Compound & Symmetry & Method & Theoretical direct gap E$_g$^dir [eV] & Theoretical E$_g$^SOC [eV] \\
\hline
V$_2$O$_2$IBr & Pmm2 & r2SCAN+U+rVV10 & 0.77 & 0.58 \\